First-principles data

Task: estimate the GFN1-xTB (tight binding) result for monoclinic ordered Ge$_{0.1}$Si$_{0.9}$ (#8) (remark: doubtful).
Answer: mean electron effective mass 0.37 m_e

Q: What does DFT-PBEsol give for rhombohedral AlB$_5$N$_6$ (#146)?
A: The mean electron effective mass is 0.45 m_e.

Task: estimate the DFT-r2SCAN result for potassium bismuth fluoride (KBiF₄) (R-3m, No. 166) (remark: doubtful).
Answer: mean electron effective mass 1.33 m_e

Q: What does DFT-PBEsol give for rhombohedral ordered LiTa$_{0.5}$Nb$_{0.5}$O$_3$ (#148) ((0001) in-plane biaxial strain of +2.4%)?
A: The mean electron effective mass is 0.59 m_e.

Q: What does LDA+U give for FeOCl-type TiNBr (+1.5% biaxial strain parallel to (001), zero out-of-plane strain) (remark: doubtful)?
A: The mean electron effective mass is 0.40 m_e.

Task: estimate the PBE+U result for monoclinic NbVO$_5$ (#8).
Answer: mean electron effective mass 1.47 m_e

Task: estimate the DFT-PBE result for hexagonal K$_3$Cl$_2$I (#187) (4 GPa).
Answer: mean electron effective mass 0.43 m_e

Task: estimate the DFT-PBEsol result for rhombohedral ordered Si$_{0.5}$Ge$_{0.5}$ (#160) (+1% biaxial strain parallel to (11-20), zero out-of-plane strain) (remark: doubtful).
Answer: mean electron effective mass 0.27 m_e

Q: What does DFT-r2SCAN give for rhombohedral In$_3$Al$_4$P$_3$As$_4$ (#160) (remark: doubtful)?
A: The mean electron effective mass is 0.37 m_e.

Q: What does revPBE+D3 give for rhombohedral BaAl$_2$B$_2$O$_7$ (#155)?
A: The mean electron effective mass is 0.56 m_e.

Q: What does DFT-PBE give for tetragonal InGa$_3$Al$_2$P$_6$ (#115)?
A: The mean electron effective mass is 0.35 m_e.

Task: estimate the DFT-PBEsol result for tetragonal ordered NaMnAs$_{0.5}$Sb$_{0.5}$ (#99) (remark: doubtful: the gap is so narrow that the bands may be inverted).
Answer: mean electron effective mass 2.13 m_e